DFT results

Q: What does PBEsol on r2SCAN+rVV10 geometries give for a free-standing (001) slab of monoclinic (P21/c) HfO2 with 6 cation layers (2 × 1 lateral supercell, no passivation, Sm_Hf ×2 and V_O ×1 per 53 Å² cell, dopants in the outermost cation plane) (remark: the same calculation in r2SCAN+rVV10 missed its lab check; includes a lasting rearrangement of the host; the doped film is only metastable with the dopants in the middle)?
A: The segregation energy from the film's middle (negative if favorable) is -1.290 eV per Sm.